Q: What does DFT-r2SCAN give for a nickel-on-silver substitution in Au6Ag in P4/mmm, No. 123 (1 in every 4 substituted)?
A: The substitution energy is 0.61 eV.

Task: estimate the N12 result for As substituting for Si in hexagonal WSi2 in P6222 (1 in 18).
Answer: substitution energy 1.72 eV

Task: estimate the DFT-r2SCAN result for a tin-on-mercury substitution (10-fold site) in Ba3Hg10In in C2/m, No. 12 (1 in every 20 substituted).
Answer: substitution energy 0.04 eV

Q: What does PET-MAD-S 1.6 (machine-learned potential) give for a cadmium-on-silver substitution (site 2 of 2) in MgAg6Bi in P-6m2, No. 187 (1 in every 18 substituted)?
A: The substitution energy is -0.08 eV.

Q: What does r²SCAN+SOC give for Si substituting for Al in β1-Cu3Al in Fm-3m (1 in 8) (remark: doubtful)?
A: The substitution energy is 0.64 eV.

Q: What does PET-OMat-S (machine-learned potential) give for a chromium-on-copper substitution (site 2 of 2) in kesterite Cu2ZnGeTe4 (1 in every 8 substituted)?
A: The substitution energy is 0.82 eV.

Q: What does DFT-PBEsol give for a titanium-on-hafnium substitution (site 2 of 3) in Hf3TaN4 in Pmm2, No. 25 (1 in every 12 substituted)?
A: The substitution energy is 0.13 eV.

Q: What does DFT (LDA) give for an arsenic-on-selenium substitution (site 2 of 4) in ordered Cd0.625Hg0.375S0.5Se0.5 in R3m, No. 160 (1 in every 12 substituted) (remark: doubtful: it includes the strain energy of another functional's geometry)?
A: The substitution energy is 1.24 eV.

Task: estimate the DFT-r2SCAN result for Sn substituting for Tl (6-fold site) in Nb2Tl5S4Cl9 in Immm (1 in 10).
Answer: substitution energy 1.85 eV

Task: estimate the HSE06+D3(BJ) result for Ta substituting for Zr (next to 1 S and 5 Se) in Hf2Zr2S3Se5 in Pm (1 in 4) (remark: doubtful: it includes the strain energy of another functional's geometry).
Answer: substitution energy 2.18 eV

Task: estimate the DFT-r2SCAN result for Sr substituting for Na in KNa2Cu3P2 in R-3m (1 in 8).
Answer: substitution energy -0.42 eV

Task: estimate the DFT-PBEsol result for a copper-on-magnesium substitution in Rb2MgZn2Se4 in C2/m, No. 12 (1 in every 4 substituted).
Answer: substitution energy 2.87 eV